Calculated properties

Compound	System	Functional	Remark	Result
single Ru adatom on the Mo(110) surface whose outermost layer is one-quarter Zn	-	r2SCAN+rVV10	the added element's arrangement is assumed	shortest adatom–Mo bond length at the saddle point of the hop with the lowest activation energy 2.19 Å; hTS of the easiest hop (zero at the clean surface's outermost atom) 1.59 Å; Bader charge at the saddle point for the most favorable hop -0.47 e; size of the adatom's Hirshfeld spin moment at the activated state of the easiest hop 0.21 μB
bare (111)-oriented Cu2O surface	ordered monolayer of the alcohol C4H10O (R-OH → RO* + H*, R = butyl, H* on a surface anion)	BEEF-vdW on rev-vdW-DF2 geometries	this kind of calculation missed its lab check; a non-stoichiometric surface may be more stable; at one density or more, not every molecule is bonded to the surface; at one density or more, protons moved, so the layer isn't quite the equation's product; at one density or more, includes a rearrangement of the surface	most favorable packing density by energy per molecule (3.23 or 4.84) 3.23 molecules/nm²
Pca2_1 HfO2 (111) slab in vacuum (5 cation layers)	polar axis: c, surface substitution: O by NH, 2 per face, cell area: 45 Å²	r2SCAN+rVV10	not checked against measurements	average Bader charge per cation in cation layer 1 from the P+ surface 2.60 e; average Bader charge per cation in cation layer 2 from the P+ surface 2.66 e; average Bader charge per cation in cation layer 3 from the P+ surface 2.65 e; average Bader charge per cation in cation layer 4 from the P+ surface 2.63 e; average Bader charge per cation in cation layer 5 from the P+ surface 2.62 e
substitutional N at the O site in a-InGaZnO with In:Ga:Zn = 3:2:1	in place of an O atom that was bonded to two Ga (1.98, 2.11 Å) and two In (2.12, 2.19 Å)	DFT (r2SCAN)	a learned potential made the glass; not checked against measurements, and a related check on crystals missed; one site in one model	(+/-) CTL above the VBM 0.45 eV
amorphous In-Ga mixed oxide with a molar In-to-Ga ratio of 1:2	O vacancy (charge +1; the missing O was bonded to 3 Ga; nearest metals Ga at 1.8 Å, Ga at 2.0 Å, Ga at 2.2 Å, In at 3.3 Å and Ga at 3.4 Å)	HSE06 on r2SCAN geometries	not checked against measurements; a learned potential made the glass; this form is never the stable one in HSE06	RMS field spread σB of the whole In, Ga and H EPR hyperfine pattern about its center of gravity 74.5 mT; standard deviation of the complete electron paramagnetic resonance line shape from hyperfine coupling to all indium, gallium and hydrogen nuclei but the single largest contributor 36.2 mT; normalized participation ratio of the spin density (~180-atom cell) 0.039
layered hexagonal (held flat) ZnO with Na on 4.17% of the cation sites and Sc on 4.17% of the cation sites	stress-free, one quasi-random Zn44Na2Sc2O48 cell	DFT-LDA	the same calculation in HSE06 missed its lab check	theoretical VBM–CBM gap (counting any defect levels) 1.1 eV
ISF in GaAs0.917Bi0.083 (zinc blende, random alloy, (111) fault plane)	unsegregated	DFT (r2SCAN)	this method missed its lab check	γSF 51.8 mJ/m²
wurtzite gallium nitride	La incorporated on the Ga sublattice paired with a vacancy on the Ga sublattice, ground-state configuration along the migration path	DFT (PBEsol)	a rival form or path lies close; not checked against measurements	relaxation volume at charge -3, Fermi level at the top of the valence band 15.5 Å^3; defect relaxation volume in charge state -3 at EF = E_CBM -1.3 Å^3
second intermediate in the aqueous cleavage of the Si-Ge bond of Si(OSiH3)2(GeH3)-GeH3 (a cluster model of SiGe under its native oxide) by F⁻	3 further explicit waters, etchant at 1 mol/L, associative path; at this point: with the bond broken and a new group on the center	ωB97M-V/SMD//B3LYP-D4	-	central Si atomic charge (IAO) 1.59 e; leaving Ge atom charge (IAO) -0.39 e; Wiberg index of the Si–F bond just formed 0.61
unsupported (010) nanosheet comprising 6 cationic layers of m-Hf0.5Zr0.5O2 (P21/c)	1×2 slab model, Hf and Zr on alternating atomic planes, nothing adsorbed	r2SCAN+rVV10	not checked against measurements	vertical distance from cation layer 1 to cation layer 2, counted from the surface and averaged over the upper and lower faces 2.396 Å; vertical distance from cation layer 2 to cation layer 3, counted from the surface and averaged over the upper and lower faces 2.655 Å; vertical distance from cation layer 3 to cation layer 4, counted from the surface and averaged over the upper and lower faces 2.585 Å
amorphous sp² network of BN	one He atom, most favorable site in one cell, center to nearest glass atom 2.9 Å before insertion, shortest contact after insertion 2.90 Å for He–B, no thermal motion	r2SCAN+rVV10	the glass is a bond-switching model	harmonic vibrational frequency of the guest's highest mode with the glass atoms frozen 170 cm^-1; 2nd highest harmonic vibrational wavenumber of the guest in the rigid glass 130 cm^-1; 3rd highest harmonic frequency of the guest (host atoms fixed) 80 cm^-1
first transition state in the aqueous cleavage of the Si-N bond of Si(NHSiH3)(NH2)2-NH2 (a cluster model of silicon nitride) by HF with H3O⁺	3 further explicit waters, etchant at 1 mol/L, its parts already together, associative path; at this point: Si-O forms	ωB97M-V/SMD//B3LYP-D4	-	Si-N Wiberg bond order (bond to the leaving group) 0.93; central Si atomic charge (IAO) 1.77 e; leaving N atom charge (IAO) -1.02 e; Wiberg bond index of the forming Si–O bond 0.10